Calculated properties

At the DFT-PBEsol level, Cu2 H1 P1 Te4 [P1] shows a V/N of 24 Å³ per atom. At the PET-MAD-S 1.6 (machine-learned potential) level, Al2 Ir3 Ta1 [P4/mmm] (P = 5 GPa) shows an elastic stiffness constant C<sub>44</sub> of 139.1 GPa, a ν<sub>H</sub> of 0.267, a polycrystalline P-wave velocity of 5.102 km/s, a transverse sound velocity v<sub>t</sub> of the polycrystalline aggregate of 2.876 km/s and a θ<sub>D</sub> from elastic constants of 395.1 K. According to DFT (r2SCAN), Fe1 Ni4 Pd2 Pt1 [Pmmm] has a V/N of 13 Å³ per atom. At the BLYP level, N3 Sr3 V1 [Cmcm] (remark: doubtful) shows a hole conductivity effective mass (directional harmonic mean) of 1.910 m_0. At the TASK level, Ca1 Cr2 S4 [P2/m] (moments aligned in the same direction) shows a calculated E<sub>gap</sub> of 1.1 eV. According to DFT (r2SCAN), Y2PdMn3Ga4 [P-4m2] has a V/N of 19 Å³ per atom. At the DFT (r2SCAN) level, Bi1 Fe1 O6 Sr1 Zr1 [R3] (remark: not the ground state) shows a V/N of 13 Å³ per atom. At the DFT (r2SCAN) level, ordered Hf<sub>0.5</sub>Zr<sub>0.5</sub>NiAuAl [P3m1] shows a reflectance (589 nm) of 45.43 %, a real refractive index (589 nm) of 3.587, an imaginary refractive index (589 nm) of 2.291, a real refractive index (193 nm) of 1.657 and an imaginary refractive index (193 nm) of 2.066. At the DFT-PBEsol level, Al1 Cl6 Rb2 Tl1 [P4/mmm] shows a V/N of 30 Å³ per atom. At the DFT (LDA) level, Nb1 Ti1 Zn4 [F-43m] shows a calculated E<sub>gap</sub> of 0.0 eV. According to hybrid DFT (HSE06), Al5 Y4 Zn1 [Amm2] (under uniaxial strain of -0.5% in the [100] direction) has an electronic density of states near the Fermi level (within about 0.2 eV) of 0.608 states/eV per atom, an energy relative to the unstrained structure of 0.247 meV atom⁻¹ and a longitudinal stress in uniaxial tension (+) or compression (−) of -0.645 GPa. At the DFT (r2SCAN) level, Cu5 Fe1 Zr6 [Immm] shows an electronic density of states near the Fermi level (within about 0.4 eV) of 0.891 states/eV per atom. According to r²SCAN+D3(BJ), ordered Bi<sub>2</sub>S<sub>0.5</sub>Te<sub>2.5</sub> [Cm] (shear strain of +2.25% between the [010] and [001] directions) has a hole conductivity effective mass (directional harmonic mean) of 0.188 m_0, an energy relative to the unstrained structure of 1.344 meV atom⁻¹ and a shear stress of 0.571 GPa. At the SevenNet-0 (machine-learned potential) level, Sr2Pd4ZnGe3 [P-4m2] shows an elastic stiffness constant C<sub>44</sub> of 17.85 GPa, a ν<sub>H</sub> of 0.420, a polycrystalline P-wave velocity of 3.746 km/s, a transverse sound velocity v<sub>t</sub> of the polycrystalline aggregate of 1.393 km/s and a θ<sub>D</sub> from elastic constants of 172.7 K. According to vdW-DF-cx, Mg4 Sr1 Y3 [P4/mmm] has an electronic density of states near the Fermi level (within about 0.2 eV) of 1.215 states/eV per atom, a G<sub>Hill</sub> of 19.74 GPa, a Young's modulus E in the Hill approximation of 50.30 GPa, an elastic stiffness constant C<sub>11</sub> of 79.50 GPa, an elastic stiffness constant C<sub>12</sub> of 1.78 GPa and an elastic stiffness constant C<sub>13</sub> of 31.15 GPa. At the DFT-PBEsol level, Ba1 Br6 Si1 [Fm-3m] shows a V/N of 42 Å³ per atom.